crystal	system	functional	remark	result
aluminum nitride (AlN)	Ge–Li defect pair (Ge(Al)–Li(Al)), charge -1, atom: Ge with 4 N at 1.82 to 1.90 Å, part of the defect	HSE06 ΔSCF on r2SCAN geometries	such values missed their lab check	Ge 2p XPS chemical shift vs. Ge on the Al site (q = +1) -1.18 eV
clean amorphous HfO2 with adsorbed OH	molecular adsorption, coverage 0.84 nm⁻²	r2SCAN+rVV10	not checked against measurements; one small patch, and a learned potential made the glass	E_ads (negative for stable adsorption) -2.06 eV
amorphous In2O3	reaction In-O + H2 → In-H + H-O of one molecule with one In-O bond, at one 2.24 Å bond picked as typical, with the attacked In bonded to 6 O, and the leaving O to 4 In at angles of 97°, 99° and 111° to the bond	PBE0-D3(BJ) on r2SCAN+rVV10 geometries	the same calculation in r2SCAN+rVV10 missed its lab check on reaction energies; a learned potential made the glass; other bonds change too; the search is unsure in glasses with a metal; reducing the cations instead may be far more favourable	E(product) − E(empty glass) − E(free molecule) 0.83 eV
amorphous InGa3Zn2O8 with an amorphous HfO2 overlayer	O vacancy (charge +2; 2.0 Å into the amorphous HfO2 from the interface; nearest its centre are O at 2.2 Å, O at 2.2 Å and Hf at 2.3 Å) in a stack	PBEsol on HSE06 geometries	atoms' shifts narrowly missed their lab check; one small model of the interface	defect-induced initial-state O 1s binding-energy shift for one atom 2.5 Å from the defect center (highest value among 3 site types at that distance) 0.68 eV; initial-state Hf 4f XPS shift produced by the defect at a single atomic site 2.6 Å from its center 0.71 eV; initial-state O 1s XPS shift produced by the defect at a single atomic site 2.7 Å from its center 0.08 eV; initial-state Ga 2p XPS shift produced by the defect at a single atomic site 3.1 Å from its center 0.22 eV; initial-state O 1s XPS shift produced by the defect at a single atomic site 3.1 Å from its center 0.14 eV; initial-state O 1s XPS shift produced by the defect at a single atomic site 3.4 Å from its center 0.20 eV